Computed values

formula; symmetry; method; result
tetragonal LaAu8Zn4; No. 139; DFT-r2SCAN; DOS at the Fermi level (SOC included) 0.32 per eV per atom
TaCoRu2; P4/mmm; DFT-r2SCAN; "bare Drude plasma energy 5.35 eV; lowest plasmon energy ħω_pl 10.67 eV; solar absorptivity of the opaque material 35 %; visible light transmittance of a 10 nm film 13 %; ⟨ε2^inter⟩ (800–2500 nm) 52"
monoclinic V3Cr7; No. 12; DFT-r2SCAN; "ρ × λ (worst axis) 13.9 ×10⁻¹⁶ Ω m²; transport spin polarisation 8 %"
orthorhombic Sr3Bi2O; No. 63; r2SCAN+rVV10; "imaginary part of the dielectric constant due to interband transitions at 0.5 eV 4.8; imaginary part of the dielectric constant due to interband transitions at 0.75 eV 1.5; imaginary part of the dielectric constant due to interband transitions at 1 eV 1.0; imaginary part of the dielectric constant due to interband transitions at 1.25 eV 0.89; imaginary part of the dielectric constant due to interband transitions at 1.5 eV 0.77; imaginary part of the dielectric constant due to interband transitions at 2 eV 1.4"
K2PbNiO4; C2; r2SCAN+U; calculated bandgap 0.98 eV
tetragonal La2Au4InSn3; No. 115; DFT-r2SCAN; "occupation n_5d per La atom 2.1; centroid of the occupied La 5d PDOS (EF = 0) -2.33 eV; occupation n_4f per La atom 0.2; centroid of the occupied La 4f PDOS (EF = 0) -1.60 eV; occupation n_5d per Au atom 9.6; centroid of the occupied Au 5d PDOS (EF = 0) -5.18 eV"
trigonal MgGaAlF6; No. 149; DFT-r2SCAN; "⟨V_Bader⟩(Mg) 4.5 Å3; ⟨V_Bader⟩(Ga) 23.9 Å3; ⟨V_Bader⟩(Al) 3.0 Å3; ⟨V_Bader⟩(F) 15.5 Å3"
LaMgAuZn2; Imm2; DFT-r2SCAN; calculated bandgap 0.00 eV
MgPdTe; F-43m; DFT-r2SCAN; "⟨V_Bader⟩(Mg) 6.5 Å3; ⟨V_Bader⟩(Pd) 24.6 Å3; ⟨V_Bader⟩(Te) 33.3 Å3"
orthorhombic Pd4Ag; No. 71; DFT-r2SCAN; "CIELAB lightness 85; CIELAB a* 1; CIELAB b* (+ yellow, − blue) 3; C* 3"
CuInHfS4; Imma; DFT-r2SCAN; "dNN(Cu–S) 2.31 angstrom; dNN(Hf–S) 2.55 angstrom; dNN(In–S) 2.59 angstrom"
La3Co4Ge4; I-43m; DFT-r2SCAN; "Drude plasma energy ħΩ_p 1.84 eV; root mean square (RMS) electron velocity on the Fermi surface 2.39 ×10⁵ m/s; figure of merit ρ0λ 36.6 ×10⁻¹⁶ Ω m²"
monoclinic Sr11Os4O24; No. 15; DFT-r2SCAN; "E above hull 0.0 meV per atom; atomisation energy per atom 5.49 eV atom⁻¹; density ρ 6.39 g/cm^3; formation energy with SOC -2.404 eV atom⁻¹"
triclinic Sr4CuMn2O9; No. 1; r2SCAN+U shifted to the HSE06 gap; "long-wavelength refractive index 2.05; clamped-ion dielectric permittivity ε(∞) 4.20; optical constant n at 589 nm 2.11; long-wavelength refractive-index anisotropy 0.126; Δn at 589 nm 0.148; νd 23"
triclinic Ca2AgZnF8; No. 2; DFT-HSE06; calculated smallest valence-to-conduction band separation at the same k-point 3.37 eV
Dy2CdGe2; P4/mbm; DFT-r2SCAN; "occupation n_4p per Ge atom 3.1; centroid of the occupied Ge 4p PDOS (EF = 0) -2.88 eV"
trigonal LaY2S3; No. 164; DFT-r2SCAN; "real part of the dielectric function at 633 nm -5.4; ε″(633 nm) 2.0"
hexagonal Mg3Rh2PdSn3; No. 189; DFT-r2SCAN; "imaginary part of the dielectric constant due to interband transitions at 0.5 eV 45; imaginary part of the dielectric constant due to interband transitions at 0.75 eV 51; imaginary part of the dielectric constant due to interband transitions at 1 eV 34; imaginary part of the dielectric constant due to interband transitions at 1.25 eV 31; imaginary part of the dielectric constant due to interband transitions at 1.5 eV 23; imaginary part of the dielectric constant due to interband transitions at 2 eV 15"
Cr2ZrO8; Pmn21; DFT-r2SCAN; "⟨V_Bader⟩(Cr) 7.3 Å3; ⟨V_Bader⟩(Zr) 10.3 Å3; ⟨V_Bader⟩(O) 17.8 Å3"
tetragonal CsLiZnS2; No. 119; DFT-r2SCAN; "11 component of the elastic stiffness tensor in Voigt notation 77.1 GPa; 12 component of the elastic stiffness tensor in Voigt notation 11.3 GPa; 13 component of the elastic stiffness tensor in Voigt notation 19.0 GPa; 33 component of the elastic stiffness tensor in Voigt notation 51.3 GPa; 44 component of the elastic stiffness tensor in Voigt notation 19.2 GPa; 66 component of the elastic stiffness tensor in Voigt notation 25.2 GPa"
CaPdIn5; P4/mmm; DFT-r2SCAN; "wavelength at the reflectance minimum 460 nm; dip reflectivity R_dip 65 %"
orthorhombic Ca6PtZn5; No. 65; DFT-r2SCAN; "R(450 nm) 45 %; R(550 nm) 42 %; R(633 nm) 65 %; R(650 nm) 69 %"
RbNa2TaO4; I-42m; DFT-r2SCAN; energy spacing of the two uppermost valence bands 0.00 eV
CrRh4Ir; Cmmm; DFT-r2SCAN; "real part of the dielectric function at 633 nm -23; ε″(633 nm) 42"